Simulation summary

Task: estimate the DFT-r2SCAN result for tetragonal MgMnCu4In2 (space group P4/mmm, #123).
Answer: plasma energy 6.37 eV, Fermi-surface rms average of vF 9.71 ×10⁵ m/s, ρ0 × λ 12.8 ×10⁻¹⁶ Ω m², lowest free-carrier plasma energy 5.84 eV, maximum Drude plasma frequency 6.63 eV and resistivity scaling figure of merit ρλ for the best axis 11.9 ×10⁻¹⁶ Ω m²

Task: estimate the DFT-r2SCAN result for hexagonal Er3CuGeS7 (space group P6_3, #173).
Answer: heat of formation -1.66 eV atom⁻¹

Q: What does DFT-r2SCAN give for hexagonal BiTi4N2S (space group P-6m2, #187)?
A: The number of electrons in occupied 2p states per N atom is 4.2, the centroid of the occupied N 2p PDOS (EF = 0) is -5.51 eV, the number of electrons in occupied 3p states per S atom is 4.7 and the centroid of the occupied S 3p PDOS (EF = 0) is -5.20 eV.

Q: What does DFT-r2SCAN give for RuH (space group Fm-3m)?
A: The average Bader charge of Ru is 0.18 e and the average Bader charge of H is -0.18 e.

Q: What does r²SCAN+rVV10 give for Y4RhTe2Se (space group P2/m)?
A: The stiffness coefficient c44 is 49.6 GPa, the stiffness coefficient c55 is 36.9 GPa, the stiffness coefficient c66 is 37.5 GPa, the stiffness coefficient c15 is -9.4 GPa, the stiffness coefficient c25 is 14.7 GPa and the stiffness coefficient c35 is -2.3 GPa.

Q: What does DFT-r2SCAN give for orthorhombic Nb2IrPd2 (space group Immm, #71)?
A: The ⟨ε2^inter⟩ (800–2500 nm) is 33.

Task: estimate the r²SCAN+U result for Ni2Fe3Sn(PO4)6 (space group R3).
Answer: bulk modulus under hydrostatic loading 129 GPa

Task: estimate the r²SCAN+U+rVV10 result for Tl2VHCl6 (space group P21/c).
Answer: μ0M 0.091 T

Task: estimate the r²SCAN+rVV10 result for monoclinic RhSeF (space group C2/m, #12).
Answer: electron effective mass m* (in-plane) 0.58 m_e, density of states effective mass for electrons 1.1 m_e, effective conduction band density of states (300 K) 2.8e+19 per cm³, energy separation between the two lowest conduction bands 0.83 eV, hole effective mass mp* 3.3 m_e and hole mass mh along the layers 3.1 m_e

Q: What does r²SCAN+U give for trigonal CsNaWF6 (space group P-31c, #163)?
A: The absolute local spin moment on W including SOC is 0.92 μB and the total spin magnetic moment with spin-orbit coupling is 1.92 μB per formula unit.

Task: estimate the r²SCAN+rVV10 result for SbBr3 (space group Pnma).
Answer: energy spacing of the two uppermost valence bands 0.00 eV

Task: estimate the r²SCAN+rVV10 result for trigonal Cs2LiAlCl6 (space group P-3m1, #164).
Answer: energy spacing of the two uppermost valence bands 0.07 eV

Q: What does r²SCAN + SOC give for BaAgVS4 (space group P21/m)?
A: The spin-splitting energy ΔE (VB) is 0.00 meV, the coefficient α of the SOC-induced valence-band spin splitting is 0.00 eV Å, the spin splitting of the conduction band is 0.00 meV and the conduction band spin splitting parameter αc is 0.00 eV Å.

Q: What does DFT-HSE06 give for CsKSn2Bi2 (space group P3m1)?
A: The calculated Eg (direct) is 0.28 eV, the calculated Eg (with SOC) is 0.15 eV and the calculated direct gap Eg,dir with spin-orbit coupling included is 0.21 eV.

Q: What does DFT-r2SCAN give for tetragonal La2Au4GaGe3 (space group P-4m2, #115)?
A: The number of electrons in occupied 4p states per Ge atom is 3.0 and the centroid of the occupied Ge 4p PDOS (EF = 0) is -3.49 eV.

Q: What does DFT-r2SCAN give for tetragonal CoNiPt2 (space group P4/mmm, #123)?
A: The electric field gradient Vzz at Co is -4.48 ×10²¹ V/m², the EFG asymmetry parameter η at the Co site is 0.00, the Co quadrupolar coupling constant CQ (absolute value) is 45.5 MHz, the maximum cobalt nuclear quadrupole resonance (NQR) frequency is 9.76 MHz, the electric field gradient Vzz at Ni is 1.96 ×10²¹ V/m² and the EFG asymmetry parameter η at the Ni site is 0.00.

Q: What does r²SCAN+rVV10 give for trigonal KNaIrBr6 (space group P312, #149)?
A: The ⟨V_Bader⟩(K) is 21.8 Å3, the ⟨V_Bader⟩(Na) is 9.4 Å3, the ⟨V_Bader⟩(Ir) is 15.9 Å3 and the ⟨V_Bader⟩(Br) is 38.7 Å3.

Task: estimate the DFT-r2SCAN result for monoclinic CsAsO3 (space group P2_1/c, #14).
Answer: dNN(As–O) 1.64 Å and dNN(Cs–O) 3.07 Å

Q: What does DFT-r2SCAN give for monoclinic Cu8Zn2Si (space group C2/m, #12)?
A: The ε″ (interband, 3 eV) is 10 and the ε″ (interband, 5 eV) is 6.5.

Task: estimate the DFT-HSE06 result for LiInZrS4 (space group Imma).
Answer: calculated bandgap energy 2.07 eV

Task: estimate the DFT-r2SCAN result for Y6Sn2ON (space group Fm-3m).
Answer: number of electrons in occupied 4d states per Y atom 2.0, centroid of the occupied Y 4d PDOS (EF = 0) -2.57 eV, number of electrons in occupied 5s states per Sn atom 1.3, centroid of the occupied Sn 5s PDOS (EF = 0) -8.23 eV, number of electrons in occupied 5p states per Sn atom 3.1 and centroid of the occupied Sn 5p PDOS (EF = 0) -2.93 eV

Q: What does r²SCAN+rVV10 give for monoclinic C8H15B9O2Ru (space group P2_1, #4)?
A: The conduction-band effective mass is 3.60 m_e.

Q: What does DFT-r2SCAN give for tetragonal TiV3Mo4 (space group P4/mmm, #123)?
A: The partial DOS of Ti 3d states at EF per eV and Ti atom is 1.11, the partial DOS of V 3d states at EF per eV and V atom is 0.89 and the partial DOS of Mo 4d states at EF per eV and Mo atom is 0.82.

Task: estimate the DFT-r2SCAN result for orthorhombic ZrPd6Zn5 (space group Cmmm, #65).
Answer: small-sphere absorption in water over the 400–700 nm range 14 μm²/μm³ and small-sphere absorption in water over the 700–1350 nm range 5.2 μm²/μm³